Computed values

In3WO3F3 (R3) was studied in PBEsol, where its median optical transition energy equals 3.909 eV and its harmonic mean of the directional hole effective masses equals 1.066 m_0.